(001) Co1 Pt1 Si2 surface in P2<sub>1</sub>, 14.1 Å film
functional: MACE-MPA-0 (machine-learned potential)
surface energy: 1.2 J m-2